Formula & Symmetry & Case & Theory & Remark & Result \\
\hline
Ru4Co9Cu & P3m1, #156 & - & GGA-PBEsol & - & E_form 0.13 eV per atom \\
LiSrBi & P4/nmm, #129 & - & MVS & doubtful & electron effective mass 0.53 m₀ \\
Sr4Mg3 & I4/mmm, #139 & - & LDA & - & V/N 36.1 Å³/atom \\
CsSbF4 (cesium tetrafluoroantimonate(III)) & C2, #5 & (1 0 0) surface, thickness t = 11.3 Å & HSE06 & - & theoretical bandgap energy 5.70 eV \\
Ba2CuO4 & I4/mmm & - & GGA-PBEsol & - & E_form -1.82 eV per atom \\
orthorhombic AgCNS & - & Pb(Ag), 1 out of 8 & r2SCAN+rVV10 & - & total magnetic moment per cell 1 Bohr magnetons; largest single-site spin moment (m_max) 0.145 Bohr magnetons \\
TaNbO5 & Cm, #8 & - & GGA-PBEsol & - & V/N 17.7 Å³/atom \\
InAl3P4 & Pm & neutral In-on-P antisite (site 1 of 4), 32-atom cell, from the pure elements & WC & doubtful: it includes the strain energy of another functional's geometry & ΔEf 3.84 eV \\